Formula; Symmetry; System; Method; Remark; Surface energy per unit area [J/m^2]
W2Mo3; C2/m, #12; (001) facet, 8.1 Å film; EAM (force field); -; 2.99
B19 TiPt; Pmma, #51; (001) facet, 14.5 Å film; PW91; doubtful: it includes the strain energy of another functional's geometry; 1.72
MnFe2Co; Cmmm, #65; (010) facet, 3.9 Å film; MEAM (force field); -; 2.06
NiAl (nickel monoaluminide); R-3m, #166; (10-10) facet, 5.5 Å film; DFT (PBE); -; 1.63